Calculated properties

Formula; System; Functional; Remark; Vertical distance from cation layer 1 to cation layer 2, counted from the face where the vacuum level is higher [Å]; Vertical distance from cation layer 2 to cation layer 3, counted from the face where the vacuum level is higher [Å]; Vertical distance from cation layer 3 to cation layer 4, counted from the face where the vacuum level is higher [Å]; Vertical distance from cation layer 4 to cation layer 5, counted from the face where the vacuum level is higher [Å]; Vertical distance from cation layer 5 to cation layer 6, counted from the face where the vacuum level is higher [Å]; Vertical distance from cation layer 6 to cation layer 7, counted from the face where the vacuum level is higher [Å]
a free-standing (011) film of 8 cation layers cut from monoclinic (P21/c) Hf0.5Zr0.5O2; Hf and Zr in alternate planes, with 3 HCl taken up on each face per 38 Å² cell; r²SCAN+rVV10; "not checked against measurements; some molecules are loosely bound and turn easily; sensitive to the arrangement of H"; 1.546; 2.125; 1.565; 2.137; 1.580; 2.091